Calculated properties

Compound, Case, Theory, Remark, Mean ionization potential (IP) of the top and bottom surfaces [eV], Electron affinity χ (two-surface average) [eV], Calculated band-gap energy (counting any surface states) [eV]
"free-standing ZrO2 slab (parent phase: polar orthorhombic Pca21, orientation: (010), cation layers: 8)", "polar along c, each face carrying 2 H2O per 27 Å² surface cell", r²SCAN+rVV10, not checked against measurements; sensitive to the arrangement of H; the k-mesh can miss a band edge, 7.20, 2.76, 4.44
a free-standing (110) film of 2 cation layers cut from tetragonal (P42/nmc) Hf0.5Zr0.5O2, "indexed on a 3.6 × 3.6 × 5.2 Å cell, Hf and Zr in alternate planes, with 2 × (O replaced by 2 F) on each face per 26 Å² cell", r²SCAN+rVV10, "not checked against measurements; the film left that phase as it relaxed, and what it became depends on the search; the k-mesh can miss a band edge", 7.83, 3.15, 4.69
"t-HfO2 (112) slab in vacuum (P42/nmc, 8 cation layers)", "reference cell for hkl: 3.6 × 3.6 × 5.2 Å, adsorbate loading per face: 3 H2O per 36 Å²", r²SCAN+rVV10, not checked against measurements; it may have no barrier to the lower form; some molecules are loosely bound and turn easily; sensitive to the arrangement of H; only metastable; the k-mesh can miss a band edge, 6.35, 0.94, 5.42